DFT results

La2IrSn3 (space group Cm) / r²SCAN / electrons per atom (filled shells, La 5d): 2.2 / band centre from the Fermi level (filled shells, La 5d): -2.14 eV / electrons per atom (filled shells, La 4f): 0.2 / band centre from the Fermi level (filled shells, La 4f): -1.53 eV / electrons per atom (filled shells, Ir 5d): 8.1 / band centre from the Fermi level (filled shells, Ir 5d): -2.47 eV
Eu2InNbO6 (space group P21/c) / r²SCAN / electrons per atom (filled shells, In 5p): 0.7 / band centre from the valence band top (filled shells, In 5p): -6.82 eV / electrons per atom (filled shells, Nb 4d): 2.6 / band centre from the valence band top (filled shells, Nb 4d): -6.71 eV / electrons per atom (filled shells, O 2p): 4.9 / band centre from the valence band top (filled shells, O 2p): -5.46 eV
MnScInSe3 (space group Cmcm) / r2SCAN+rVV10 / electrons per atom (filled shells, Mn 3d): 5.4 / band centre from the valence band top (filled shells, Mn 3d): -3.08 eV / electrons per atom (filled shells, Sc 3d): 1.7 / electrons per atom (filled shells, In 5s): 1.9 / band centre from the valence band top (filled shells, In 5s): -3.32 eV / electrons per atom (filled shells, In 5p): 1.0
Zn4Ga2Al (space group R-3m) / r²SCAN / electrons per atom (filled shells, Al 3p): 2.6 / band centre from the Fermi level (filled shells, Al 3p): -4.56 eV